DFT results

According to rev-vdW-DF2, NSOF7 (P1, no. 1) has a calculated E_gap of 3.41 eV. At the r2SCAN+rVV10 level, BaCa6Mg3Sn2Si6O24 (P-3, no. 147) shows a calculated E_gap of 4.66 eV.